revTPSS predicts that YVO₄ [I4₁/amd] has a calculated band gap of 3.03 eV. In the lab, it shows a band gap of 3.5 eV (host of activated phosphor).
M06-SX gives Ga₃Al₂AsSb₄ [Imm2] a calculated band gap of 1.05 eV.